First-principles data

formula & method & remark & density of the dielectric [g cm⁻³] & gate dielectric optical permittivity ε$_{opt}$ \\
\hline
amorphous Nd2O3 on monolayer MoSe2 & DFT-r2SCAN & a learned potential made the glass; this method failed its lab check & 6.466 & 4.085 \\
amorphous Ga0.8Zn0.2O1.4 on GaN & DFT-r2SCAN & a learned potential made the glass & 4.822 & 3.354 \\
amorphous Si0.5Zn0.5O0.91N0.39 on Si & DFT-r2SCAN & a learned potential made the glass; this method failed its lab check & 3.572 & 3.122 \\
amorphous B0.6Y0.4O1.29N0.14 on Si3Ge & DFT-r2SCAN & a learned potential made the glass; this method failed its lab check & 3.491 & 3.060 \\
Mg$_{0.9}$Hf$_{0.1}$O$_{0.94}$N$_{0.1}$/GaN stack & DFT-r2SCAN & a learned potential made the glass & 3.842 & 3.241 \\
SmO$_{1.09}$N$_{0.27}$/1L-MoSe$_2$ stack & DFT-r2SCAN & a learned potential made the glass; this method failed its lab check & 7.062 & 4.629 \\
amorphous Hf0.8Ga0.2O1.9 on 4H-SiC & DFT-r2SCAN & a learned potential made the glass & 8.430 & 4.051 \\
La$_{0.8}$Ta$_{0.2}$O$_{1.7}$/4H-SiC stack & DFT-r2SCAN & a learned potential made the glass & 6.634 & 4.224 \\
SiO$_{0.8}$N$_{0.8}$/GaN stack & DFT-r2SCAN & a learned potential made the glass & 2.489 & 2.884 \\
amorphous BeSiO3 on 4H-SiC & DFT-r2SCAN & a learned potential made the glass & 2.253 & 2.289 \\
Hf$_{0.6}$Zr$_{0.4}$O$_2$/Ge stack & DFT-r2SCAN & a learned potential made the glass; this method failed its lab check & 7.466 & 4.256 \\
BeMgO$_2$/GaN stack & DFT-r2SCAN & a learned potential made the glass & 2.684 & 2.739 \\